Si self-diffusion along the Σ11 (113)[1-10] symmetric tilt grain boundary in diamond-cubic Si, defect charge 0; DD-PBE0 (remark: not checked against measurements); energy of formation of a Si self-interstitial 2.34 eV